Q: What does r2SCAN give for hexagonal La-Y-Ag compound LaY2Ag6 (space group P6/mmm)?
A: The 4d orbital population per Ag atom (occupied states) is 9.8 and the centroid of the occupied Ag 4d PDOS (E_F = 0) is -5.06 eV.

Q: What does r2SCAN give for trigonal cesium lithium palladium fluoride (CsLiPdF6) (space group P312)?
A: The r2SCAN gap without SOC is 2.77 eV.

Task: estimate the r2SCAN result for Sn-119 Mossbauer data on hexagonal Zn-Ga-Sn compound ZnGa4Sn (space group P6/mmm).
Answer: δ(Sn) relative to CaSnO3 or SnO2 3.12 mm/s, Sn Mössbauer ΔE_Q -0.44 mm/s, tin electric field gradient (V_zz) 5.29 ×10²¹ V/m² and tin electric field gradient (EFG) asymmetry parameter 0.00

Task: estimate the r²SCAN+rVV10 result for monoclinic C12H8CoN2O6 (space group C2/c).
Answer: ΔH_f -0.32 eV per atom

Task: estimate the r2SCAN result for orthorhombic Ti-Ta-Nb compound Ti5TaNb6 (space group Cmmm).
Answer: average Bader volume of Ti 12.6 Å3, average Bader volume of Ta 20.6 Å3 and average Bader volume of Nb 21.6 Å3

Task: estimate the r²SCAN+rVV10 result for monoclinic thallium mercury oxide (Tl2HgO2) (space group P21/c).
Answer: 2p orbital population per O atom (occupied states) 5.0 and barycentre of the filled part of the O 2p band referenced to the valence band edge E_v -2.66 eV

Q: What does r²SCAN + spin-orbit coupling give for tetragonal ScGeTaO6 (space group P42nm)?
A: The hole-band spin splitting is 0.00 meV and the conduction-band spin splitting is 0.00 meV.

Q: What does r²SCAN shifted to the HSE06 gap give for cubic rubidium yttrium fluoride (Rb3YF6) (space group Fm-3m)?
A: The photon energy at which the direct absorption coefficient reaches 10 μm⁻¹ is 9.12 eV, the 589 nm absorption coefficient due to k-conserving transitions is 0.00 per μm and the ideal solar cell efficiency η (thickness L = 0.5 μm, direct absorption) is 0.0 %.

Q: What does r²SCAN+U+rVV10 give for monoclinic gold titanium fluoride (AuTiF6) (space group C2/m)?
A: The average Bader volume of Au is 18.8 Å3, the average Bader volume of Ti is 6.5 Å3 and the average Bader volume of F is 13.8 Å3.

Q: What does r2SCAN give for rhombohedral Sc-Ag-Ga-Al compound Sc4AgGa2Al (space group R-3m)?
A: The CIELAB lightness L* is 78, the a* is 2, the colour coordinate b* is 3 and the C* is 3.

Task: estimate the r²SCAN+rVV10 result for triclinic RbAg2AsCl8 (space group P-1).
Answer: Fermi-level density of states 0.13 per eV per atom

Q: What does r²SCAN+rVV10 give for C6H5ClN4 (space group P21/c)?
A: The chlorine electric field gradient (V_zz) is 37.4 ×10²¹ V/m², the chlorine electric field gradient (EFG) asymmetry parameter is 0.25, the absolute value of eQV_zz/h at the chlorine nucleus is 73.9 MHz and the highest nuclear quadrupole resonance frequency of chlorine is 37.3 MHz.

Q: What does r²SCAN+rVV10 give for tetragonal ordered Ga0.5Al0.5Sb (space group P-4m2)?
A: The m*_DOS (electrons) is 0.23 m_e, the effective density of states in the conduction band at room temperature is 2.8e+18 cm⁻³, the energy of the next conduction band above the lowest one is 0.89 eV, the m_h* is 0.33 m_e, the m_dh* is 1.0 m_e and the valence-band effective DOS at room temperature is 2.6e+19 cm⁻³.

Task: estimate the r2SCAN result for monoclinic alite (Ca3SiO5) (space group Cm).
Answer: Bader partial charge averaged over Ca sites 1.59 e, Bader partial charge averaged over Si sites 3.30 e and Bader partial charge averaged over O sites -1.61 e

Q: What does r2SCAN give for orthorhombic rubidium neodymium copper sulfide (RbNd2CuS4) (space group Cmcm)?
A: The 4p orbital population per Rb atom (occupied states) is 6.0, the barycentre of the filled part of the Rb 4p band referenced to the valence band edge E_v is -10.63 eV, the 5d orbital population per Nd atom (occupied states) is 1.8, the 3d orbital population per Cu atom (occupied states) is 9.7, the barycentre of the filled part of the Cu 3d band referenced to the valence band edge E_v is -1.62 eV and the 3p orbital population per S atom (occupied states) is 4.9.

Task: estimate the r²SCAN+rVV10 result for rhombohedral rubidium bismuth uranium selenide (Rb3Bi3USe8) (space group R-3m).
Answer: mean atomic volume 33.4 Å³ per atom

Q: What does r2SCAN give for Sc4MgAgIn2 (space group R-3m)?
A: The net magnetization is 0.016 T and the P(E_F) is 13 %.

Q: What does r2SCAN give for BiSc4N2S (space group P-6m2)?
A: The spectral position of the reflectivity minimum is 440 nm and the reflectance at the dip is 33 %.

Q: What does r²SCAN+rVV10 give for monoclinic barium yttrium selenide (Ba2YSe3) (space group C2/m)?
A: The Bader partial charge averaged over Ba sites is 1.30 e, the Bader partial charge averaged over Y sites is 1.88 e and the Bader partial charge averaged over Se sites is -1.49 e.

Q: What does r²SCAN+U shifted to the HSE06 gap give for orthorhombic strontium vanadium oxide (SrVO3) (space group Cmcm)?
A: The long-wavelength refractive index is 1.76, the high-frequency dielectric constant is 3.10, the refractive index n (λ = 589 nm) is 1.80, the birefringence Δn at long wavelengths is 0.139, the double refraction for 589 nm light is 0.153 and the Abbe number V_d is 27.

Task: estimate the r2SCAN result for tetragonal Hf-Pt-Sn compound HfPt6Sn (space group P4/mmm).
Answer: real permittivity ε′ at 633 nm 8.2 and imaginary part of the dielectric function at 633 nm 31

Task: estimate the r²SCAN+rVV10 result for triclinic C25H20N2O8 (space group P1).
Answer: E above hull 331 meV atom⁻¹, E_coh 5.12 eV per atom and D_calc 1.52 g/cm^3

Task: estimate the r2SCAN result for orthorhombic Mo-Co-Ir compound Mo2CoIr5 (space group Amm2).
Answer: volume dependence of the magnetic moment, ∂ln m/∂ln V 1.86 and bulk modulus under hydrostatic loading 332 GPa

Q: What does r2SCAN give for tetragonal hafnium nickel arsenide (HfNi7As2) (space group I4/mmm)?
A: The ε_2^inter(0.5 eV) is 30, the ε_2^inter(0.75 eV) is 39, the ε_2^inter(1 eV) is 29, the ε_2^inter(1.25 eV) is 31, the ε_2^inter(1.5 eV) is 41 and the ε_2^inter(2 eV) is 25.